* LuAlB4 (Cmmm): r2SCAN+rVV10 shear modulus 164 GPa, Young's modulus 382 GPa
* NaTa2N3 (P-3m1): r2SCAN shear modulus 109 GPa, Young's modulus 271 GPa
* Hf2InN (P63/mmc): r2SCAN shear modulus 96 GPa, Young's modulus 240 GPa
* La3SnSi (I4/mcm): r2SCAN+rVV10 shear modulus 26 GPa, Young's modulus 66 GPa